| compound | symmetry | case | functional | result |
|---|---|---|---|---|
| La2MoO6(112) slab | I41/acd, No. 142 | O-terminated, with 2 La beneath | DFT-r2SCAN | outward shift δz of outer O atoms with respect to mid-slab 0.10 Å |
| double perovskite La2NiIrO6(010) slab | - | terminated by a half-occupied layer of O, with a half-occupied layer of O and La beneath | DFT-r2SCAN | outward shift δz of outer O atoms with respect to mid-slab -0.23 Å |
| CaCo2Ge2 | I4/mmm | (001) surface, ending in half a plane of Ca over Ge | DFT-r2SCAN | outward shift δz of outer Ca atoms with respect to mid-slab -0.32 Å |
| BaAl2Te4(100) slab | P4/nbm, No. 125 | terminated by 2 Te, with BaAl2 beneath | r2SCAN+rVV10 | outward shift δz of outer Te atoms with respect to mid-slab 0.05 Å |